First-principles data

According to optB88-vdW, MnCo4Pd [P2/m] has a net magnetic moment μ of 1.74 μB per atom. According to rVV10, CuC₂P₃ [Cmcm, No. 63] has a heat of formation of 0.71 eV/atom. At the r2SCAN+SOC level, NbMnTe₄ [P2/m, No. 10] (keeping the IrMnTe₄ lattice) shows a net magnetic moment μ of 0.72 μB per atom. At the rSCAN level, LaAuZn₂Ga [Imm2, No. 44] shows an electronic DOS in a window of about ±0.2 eV centered on the Fermi energy of 0.548 states/eV per atom.